According to DFT-r2SCAN, RhIrZn4Ge2 (space group P-6m2, hexagonal) has a unscreened plasma energy of free electrons of 5.54 eV, a least unscreened plasma energy over polarisations of 2.25 eV, a lowest plasmon of 17.73 eV, a sunlight absorbed by an opaque piece of 47 %, a daylight through a 10 nm film of 29 % and a width of hyperbolic range of 0.32 eV.

According to DFT-r2SCAN, Ca4Ag3Al (space group Pmm2) has a unscreened plasma energy of free electrons of 3.77 eV, a least unscreened plasma energy over polarisations of 3.09 eV, a lowest plasmon of 10.10 eV, a plasmonic quality −ε1/ε2 at 633 nm of 1.0, a sunlight absorbed by an opaque piece of 29 % and a daylight through a 10 nm film of 44 %.

According to DFT-r2SCAN, AgPdSe2 (space group R-3m, rhombohedral) has a unscreened plasma energy of free electrons of 5.02 eV, a least unscreened plasma energy over polarisations of 4.29 eV, a lowest plasmon of 16.87 eV, a plasmonic quality −ε1/ε2 at 633 nm of 1.0, a sunlight absorbed by an opaque piece of 29 % and a daylight through a 10 nm film of 34 %.

At the DFT-r2SCAN level, Sr3Mg7Zn2 (space group R-3m, rhombohedral) shows a unscreened plasma energy of free electrons of 4.01 eV, a least unscreened plasma energy over polarisations of 3.87 eV, a lowest plasmon of 9.95 eV, a plasmonic quality −ε1/ε2 at 633 nm of 1.3, a sunlight absorbed by an opaque piece of 24 % and a daylight through a 10 nm film of 39 %.

According to DFT-r2SCAN, Y3MgPd4 (space group P4/mmm, tetragonal) has a unscreened plasma energy of free electrons of 5.23 eV, a least unscreened plasma energy over polarisations of 5.09 eV, a lowest plasmon of 11.22 eV, a plasmonic quality −ε1/ε2 at 633 nm of 1.4, a sunlight absorbed by an opaque piece of 34 % and a daylight through a 10 nm film of 54 %.

According to DFT-r2SCAN, LaScCu2Si2 (space group P-3m1, trigonal) has a unscreened plasma energy of free electrons of 2.92 eV, a least unscreened plasma energy over polarisations of 2.18 eV, a lowest plasmon of 14.40 eV, a sunlight absorbed by an opaque piece of 51 %, a daylight through a 10 nm film of 26 % and a width of hyperbolic range of 0.00 eV.

At the DFT-r2SCAN level, hexagonal ErPdAl shows a unscreened plasma energy of free electrons of 4.49 eV, a least unscreened plasma energy over polarisations of 3.73 eV, a lowest plasmon of 14.89 eV, a plasmonic quality −ε1/ε2 at 633 nm of 0.04, a sunlight absorbed by an opaque piece of 40 % and a daylight through a 10 nm film of 32 %.

According to DFT-r2SCAN, Ca3Ir4Ge4 (space group I-43m) has a unscreened plasma energy of free electrons of 2.19 eV, a lowest plasmon of 13.92 eV, a sunlight absorbed by an opaque piece of 52 %, a daylight through a 10 nm film of 39 % and a mean interband ε2 from 800 to 2500 nm of 28.

At the DFT-r2SCAN level, TaAl2 (space group Cmcm) shows a unscreened plasma energy of free electrons of 4.45 eV, a least unscreened plasma energy over polarisations of 3.61 eV, a lowest plasmon of 18.20 eV, a sunlight absorbed by an opaque piece of 45 %, a daylight through a 10 nm film of 22 % and a width of hyperbolic range of 0.00 eV.

According to DFT-r2SCAN, Ca2PtGaO6 (space group P21/c, monoclinic) has a unscreened plasma energy of free electrons of 1.71 eV, a lowest plasmon of 0.99 eV, a width of clear window above plasmon of 0.25 eV, a sunlight absorbed by an opaque piece of 78 %, a daylight through a 10 nm film of 88 % and a width of hyperbolic range of 0.00 eV.

According to r2SCAN+rVV10, SrNiBi2 (space group C2/m) has a unscreened plasma energy of free electrons of 4.64 eV, a least unscreened plasma energy over polarisations of 1.38 eV, a lowest plasmon of 13.12 eV, a plasmonic quality −ε1/ε2 at 633 nm of 0.98, a sunlight absorbed by an opaque piece of 40 % and a daylight through a 10 nm film of 53 %.

According to DFT-r2SCAN, Zr2Rh5Ga (space group Pbam) has a unscreened plasma energy of free electrons of 3.29 eV, a least unscreened plasma energy over polarisations of 2.83 eV, a lowest plasmon of 12.71 eV, a sunlight absorbed by an opaque piece of 45 %, a daylight through a 10 nm film of 15 % and a width of hyperbolic range of 0.00 eV.